Calculated properties

[r2SCAN] CuTl3O2 (C2/c, no. 15): magnetic moment = 0.0 Bohr magnetons per atom
[isotropic Eliashberg theory in PBEsol] LaIr2Al (R-3m): superconducting Tc within the isotropic approximation to Eliashberg theory = 0.6 K
[r2SCAN] Li2BaCdSb2 (P3m1): bulk modulus = 37 GPa
[r2SCAN with the coupling to phonons] Mo2ScB6 (R-3m, no. 166): γ (r2SCAN) = 5.50 mJ/(mol K²)
[DD-r2SCANH with spin-orbit coupling] AlRbSiTe4 (P4/nbm, no. 125): calculated electronic band gap = 2.2 eV
[r2SCAN] YCoC (P42/mmc): largest site-resolved magnetic moment = 1.30 μB, magnitude of the spin polarization at the Fermi level = 0.0 %
[r2SCAN+rVV10] Tl8Ca2N (P-3m1, no. 164): calculated density = 9.87 g/cm3, decomposition energy (negative if stable) = 17 meV per atom, E_coh per atom = 2.85 eV per atom, D(EF) = 0.36 per eV per atom
[PBEsol, Reuss's bound at 300 K] CuSi2P3 (Imm2, no. 44): PBEsol-calculated K_Reuss at 300 K = 102 GPa
[strained cells' stresses (r2SCAN+rVV10)] NbHS2 (P63/mmc), temperature: 300, bands: hse06, carriers: holes, doping: 19: longitudinal elastic constant supplied to AMSET = 106 GPa
[r2SCAN] CuLaAsI (P-3m1, no. 164): formation energy = -1.2 eV per atom
[HSE06] PbAu2C4N4 (I4/mmm, no. 139): calculated direct gap Eg^dir = 1.66 eV
[r2SCAN+rVV10, from the Fermi surface] Al3Cu (P4/mmm, no. 123): average plasma frequency = 9.29 eV
[PBEsol] Y2H5 (P4/mmm, no. 123): ωln = 22.5 meV, product λ⟨ω²⟩ of EPC constant and mean square phonon frequency = 875 meV²
[r2SCAN] Sc2TaMoC4 (Imma): average volume per atom = 11 A^3/atom
[PBE] OsBa2C2 (P-3m1, no. 164): average volume per atom = 24 A^3/atom
[r2SCAN+U] MnLi2O3 (Immm, no. 71): calculated density = 4.03 g/cm3 [experimental value: MnLi2O3 (monoclinic, C2/m): density 3.9 g/cm³]